Simulation summary

| compound | space group | method | E_mix (ref. InS and InSe, both R-3m) [meV per atom] |
|---|---|---|---|
| ordered InSe0.25S0.75 | Pm, No. 6 | vdW-DF-C09 | 3.667 |